Computed values

Crystal; Symmetry; Case; Method; Remark; Mean electron effective mass [m_e]
InGa3PSb3; Amm2; -; r2SCAN; doubtful: the gap is so narrow that the bands may be inverted; 0.03
Zr3S4Se2; -; 2D form; r2SCAN; doubtful; 0.43
Cd4MgTe5; R3m; -; TASK; -; 0.15
Be4ZnSe5; I-4m2; -; r2SCAN; doubtful; 0.40
TaCu3S3Te; R3m; -; PBEsol; -; 1.18
Al3GaS4F4; P3m1; -; r2SCAN+rVV10; -; 0.37
CH3GeNO; Pnma; at 6 GPa; TASK; -; 1.00
C13H10N4O5; C2; at 1 GPa; rVV10; doubtful; 3.12
Al3In3P4As2; P3m1; +3% biaxial strain in the (0001) plane, other dimensions held; AM05; -; 0.07
C10H6O6; C2/c; at 6 GPa; rVV10; -; 2.04
RbKLiSb; P-6m2; -; TASK; -; 0.29
Zn6MgSe5Te2; R3m; +1.6% biaxial strain in the (0001) plane; PBEsol; doubtful: the gap is so narrow that the bands may be inverted; 0.08
Ti2ZrHfO8; Cm; -1.6% biaxial strain in the (001) plane; r2SCAN; -; 0.93
Al2Se3S2; Cm; -; r2SCAN; -; 0.66
C7H5NO5; P-1; +1.5% biaxial strain in the (001) plane, other dimensions held; r2SCAN+D3(BJ)-ATM; -; 3.74
Pd2TiZrSi2; R3m; +2.4% biaxial strain in the (11-20) plane, other dimensions held; r2SCAN+rVV10; doubtful; 1.02